{"compound": "low-cristobalite SiO₂ (101) facet carrying trimethylsilyloxy groups at 2.4/nm² and OH at 2.4/nm²", "system": "C atom (in C5H10O2; bonded to 2 O and C, and to C of the surface) of reacted tBuCOOH (turned into C6H13O2 (with CH3 from the slab, on Si)), adsorbed at a surface density of 0.61 × 10¹⁴ per cm²", "method": "r2SCAN ΔSCF on r2SCAN+rVV10 geometries", "remark": "its lab check passed, but had no case like this; one of several forms of this termination; other products may be lower", "BE(C 1s) relative to E_vac of the surface prior to adsorption (single-line experimental calibration) [eV]": 292.99}